First-principles data

formula & system & theory & remark & result \\
\hline
a-InGaZnO$_4$ (cooling rate 270 K/ps) & O atom (bonded to 1 Ga and 3 Zn; 3.45 Å from the defect) at interstitial H (charge +1; as a hydroxyl; nearest metals In at 2.5 Å, Zn at 2.5 Å, Zn at 2.7 Å, Zn at 2.7 Å and In at 2.7 Å) & HSE06 on r2SCAN geometries & such values missed their lab check; a learned potential made the glass & ¹⁷O C_Q -3.02 MHz \\
a-InGaZnO (In:Ga:Zn = 1:2:1) & O atom (bonded to 2 In and 1 Ga at 1.86 to 2.13 Å) (the lower in coupling of 2 such), defect-free, quenched sample 4 & HSE06 on r2SCAN geometries & such values missed their lab check; a learned potential made the glass & ¹⁷O C_Q 4.69 MHz \\
amorphous In-Ga oxide (In:Ga = 1:2) & O atom (bonded to 3 Ga; 3.21 Å from the defect) at interstitial H (charge -1; as a hydroxyl; nearest metals Ga at 2.5 Å, In at 2.6 Å, Ga at 2.6 Å, In at 2.8 Å and Ga at 2.9 Å) & r2SCAN & such values missed their lab check; a learned potential made the glass; metals trap two of the electrons, and in HSE06 such forms are almost never as stable as charge +1; includes a lasting rearrangement of the glass & ¹⁷O C_Q 3.53 MHz; asymmetry parameter of the nuclear quadrupole interaction 0.34 \\
amorphous GaZnO_x (Ga/Zn = 1/2) & O atom (bonded to 2 Ga and 2 Zn; 3.02 Å from the defect) at interstitial H (charge +1; as a hydroxyl; nearest metals Zn at 2.3 Å, Zn at 2.4 Å, Ga at 2.5 Å, Zn at 2.5 Å and Zn at 2.6 Å) & LAK on r2SCAN geometries & such values missed their lab check; a learned potential made the glass & ¹⁷O C_Q -2.44 MHz \\
a-InGaZnO (In:Ga:Zn = 3:2:1) & O atom (bonded to 2 In and 2 Ga at 1.89 to 2.37 Å), defect-free, quenched sample 1 & r2SCAN & such values missed their lab check; a learned potential made the glass & ¹⁷O C_Q 3.11 MHz; asymmetry parameter of the nuclear quadrupole interaction 0.88 \\
a-InGaZnO (In:Ga:Zn = 1:3:6) & O atom (bonded to 1 In, 1 Ga and 2 Zn; 3.99 Å from the defect) at interstitial H (charge -1; as a hydroxyl; nearest metals Zn at 2.5 Å, Ga at 2.5 Å, In at 2.6 Å, Zn at 2.6 Å and Zn at 2.9 Å) & LAK on r2SCAN geometries & such values missed their lab check; a learned potential made the glass; metals trap two of the electrons, and in HSE06 such forms are almost never as stable as charge +1; includes a lasting rearrangement of the glass & ¹⁷O C_Q -2.56 MHz \\
amorphous GaZnO_x (Ga/Zn = 5/1) & O atom (bonded to 3 Ga; 2.81 Å from the defect) at interstitial H (charge -1; as H on metal; nearest metals Ga at 1.7 Å, Ga at 2.0 Å, Ga at 2.5 Å, Zn at 2.9 Å and Ga at 3.1 Å) & r2SCAN & such values missed their lab check; a learned potential made the glass; usually not the lowest form at this charge & ¹⁷O C_Q 4.83 MHz; asymmetry parameter of the nuclear quadrupole interaction 0.65 \\
a-InGaZnO (In:Ga:Zn = 4:2:3) & O atom (neighbours Ga at 1.88 Å (which has 4 O), In at 2.05 Å (5 O), In at 2.06 Å (5 O); 2.43 Å from the defect) at an O vacancy (charge 0; the missing O was bonded to 3 In and 1 Zn; nearest metals Zn at 1.8 Å, In at 2.1 Å, In at 2.6 Å, In at 2.7 Å and Ga at 3.1 Å) & r2SCAN & such values missed their lab check; a learned potential made the glass & ¹⁷O C_Q 5.08 MHz; asymmetry parameter of the nuclear quadrupole interaction 0.16 \\
In$_2$O$_3$ in the amorphous phase & O atom (bonded to 4 In at 2.09 to 2.33 Å), defect-free, quenched sample 3 & r2SCAN with semicore states & such values missed their lab check; a learned potential made the glass & ¹⁷O C_Q -1.55 MHz \\
amorphous In-Ga-Zn oxide (In:Ga:Zn = 2:1:1) & O atom (bonded to 1 In and 3 Zn; to 1 In and 2 Zn without the defect; 3.60 Å from the defect) at an O vacancy holding one H (charge -1; as H on metal; the missing O was bonded to 3 In and 1 Zn; nearest metals Zn at 1.8 Å, In at 2.2 Å, In at 2.7 Å, In at 2.8 Å and In at 3.4 Å) & HSE06 on r2SCAN geometries & such values missed their lab check; a learned potential made the glass; it may ionize in a larger cell; metals trap two of the electrons, and in HSE06 such forms are almost never as stable as charge +1 & ¹⁷O C_Q -2.69 MHz \\
a-InGaZnO (In:Ga:Zn = 1:1:2) & O atom (bonded to 1 In and 3 Zn; 2.70 Å from the defect) at an O vacancy (charge +2; the missing O was bonded to 2 In and 2 Zn; nearest metals Zn at 2.1 Å, In at 2.1 Å, In at 2.5 Å, Zn at 2.7 Å and Zn at 3.3 Å) & HSE06 on r2SCAN geometries & such values missed their lab check; a learned potential made the glass & ¹⁷O C_Q -2.24 MHz \\
amorphous In-Zn oxide (In:Zn = 5:1) & O atom (bonded to 3 In and 1 Zn at 1.95 to 2.47 Å), defect-free, quenched sample 1 & HSE06 on r2SCAN geometries & such values missed their lab check; a learned potential made the glass & ¹⁷O C_Q -3.31 MHz \\
amorphous In-Ga-Zn oxide (In:Ga:Zn = 5:1:6) & O atom (bonded to 1 In, 1 Ga and 2 Zn; 3.43 Å from the defect) at interstitial H (charge +1; as a hydroxyl; nearest metals Zn at 2.3 Å, In at 2.4 Å, In at 2.5 Å, Zn at 2.6 Å and In at 3.0 Å) & r2SCAN & such values missed their lab check; a learned potential made the glass & ¹⁷O C_Q 3.05 MHz; asymmetry parameter of the nuclear quadrupole interaction 0.75 \\
amorphous InGaO_x (In/Ga = 1/1) & O atom (neighbours Ga at 1.84 Å (which has 4 O), Ga at 1.92 Å (4 O), In at 2.25 Å (6 O); 2.44 Å from the defect) at interstitial H (charge -1; as H on metal; nearest metals Ga at 1.6 Å, Ga at 2.5 Å, Ga at 2.5 Å, In at 2.9 Å and Ga at 3.2 Å) & HSE06 on r2SCAN geometries & such values missed their lab check; a learned potential made the glass; usually not the lowest form at this charge & ¹⁷O C_Q 3.70 MHz; asymmetry parameter of the nuclear quadrupole interaction 0.58 \\
amorphous InGaO_x (In/Ga = 1/5) & O atom (bonded to 3 Ga at 1.81 to 2.31 Å), defect-free, quenched sample 2 & LAK on r2SCAN geometries & such values missed their lab check; a learned potential made the glass; the sign means little, as η is near 1 & ¹⁷O C_Q -4.66 MHz \\
a-InGaZnO (In:Ga:Zn = 3:1:2) & O atom (bonded to 2 In and 1 Ga; 3.24 Å from the defect) at an O vacancy holding one H (charge -1; as H on metal; the missing O was bonded to 2 In and 1 Ga; nearest metals In at 2.0 Å, In at 2.3 Å, Ga at 2.4 Å, Ga at 3.0 Å and Zn at 3.5 Å) & LAK on r2SCAN geometries & such values missed their lab check; a learned potential made the glass; metals trap two of the electrons, and in HSE06 such forms are almost never as stable as charge +1 & ¹⁷O C_Q 6.06 MHz \\
amorphous In-Ga-Zn oxide (In:Ga:Zn = 5:1:3) & O atom (bonded to 2 In and 2 Zn; 3.03 Å from the defect) at an O vacancy (charge +2; the missing O was bonded to 2 In, 1 Ga and 1 Zn; nearest metals In at 2.3 Å, In at 2.3 Å, Zn at 2.5 Å, Ga at 2.9 Å and In at 3.3 Å) & r2SCAN & such values missed their lab check; a learned potential made the glass; the structure isn't a minimum in HSE06; includes a lasting rearrangement of the glass & ¹⁷O C_Q 1.83 MHz; asymmetry parameter of the nuclear quadrupole interaction 0.17 \\
a-InGaZnO (In:Ga:Zn = 1:4:1) & O atom (bonded to 1 In and 2 Ga; 3.58 Å from the defect) at interstitial H (charge +1; as a hydroxyl; nearest metals Ga at 2.4 Å, Ga at 2.5 Å, Ga at 2.6 Å, Ga at 2.6 Å and In at 2.7 Å) & HSE06 on r2SCAN geometries & such values missed their lab check; a learned potential made the glass & ¹⁷O C_Q 3.74 MHz \\
amorphous InZnO_x (In/Zn = 1/1) & O atom (neighbours Zn at 1.91 Å (which has 4 O), Zn at 1.97 Å (4 O), Zn at 2.07 Å (4 O), In at 2.20 Å (5 O); 2.55 Å from the defect) at interstitial H (charge -1; as H on metal; nearest metals Zn at 1.7 Å, In at 1.8 Å, Zn at 2.5 Å, In at 2.8 Å and Zn at 3.3 Å) & HSE06 on r2SCAN geometries & such values missed their lab check; a learned potential made the glass; usually not the lowest form at this charge & ¹⁷O C_Q -2.68 MHz; asymmetry parameter of the nuclear quadrupole interaction 0.39 \\
a-InGaZnO (In:Ga:Zn = 2:2:1) & O atom (bonded to 2 Ga and 1 Zn at 1.82 to 2.04 Å), defect-free, quenched sample 4 & HSE06 on r2SCAN geometries & such values missed their lab check; a learned potential made the glass & ¹⁷O C_Q 6.34 MHz \\
amorphous InGaO_x (In/Ga = 3/1) & O atom (bonded to 2 In and 1 Ga; to 3 In and 1 Ga without the defect; 3.71 Å from the defect) at interstitial H (charge +1; as a hydroxyl; nearest metals In at 2.4 Å, Ga at 2.6 Å, In at 2.7 Å, In at 2.9 Å and Ga at 3.2 Å) & r2SCAN & such values missed their lab check; a learned potential made the glass & ¹⁷O C_Q 3.36 MHz; asymmetry parameter of the nuclear quadrupole interaction 0.77 \\
amorphous Ga-Zn oxide (Ga:Zn = 1:1) & O atom (bonded to 3 Zn at 1.87 to 1.89 Å), defect-free, quenched sample 1 & r2SCAN & such values missed their lab check; a learned potential made the glass & ¹⁷O C_Q 4.13 MHz; asymmetry parameter of the nuclear quadrupole interaction 0.38 \\
a-InGaZnO (In:Ga:Zn = 1:3:2) & O atom (bonded to 2 Ga and 1 Zn; 3.79 Å from the defect) at interstitial H (charge -1; as a hydroxyl; nearest metals Zn at 2.2 Å, Ga at 2.5 Å, Ga at 2.7 Å, In at 2.8 Å and Ga at 3.0 Å) & HSE06 on r2SCAN geometries & such values missed their lab check; a learned potential made the glass; it may ionize in a larger cell; metals trap two of the electrons, and in HSE06 such forms are almost never as stable as charge +1; includes a lasting rearrangement of the glass & ¹⁷O C_Q 5.07 MHz \\
a-InGaZnO (In:Ga:Zn = 10:1:1) & O atom (bonded to 4 In; 3.11 Å from the defect) at an O vacancy holding one H (charge +1; as H on metal; the missing O was bonded to 4 In; nearest metals In at 2.1 Å, In at 2.2 Å, In at 2.3 Å, In at 2.6 Å and In at 3.5 Å) & r2SCAN & such values missed their lab check; a learned potential made the glass & ¹⁷O C_Q -2.47 MHz; asymmetry parameter of the nuclear quadrupole interaction 0.67 \\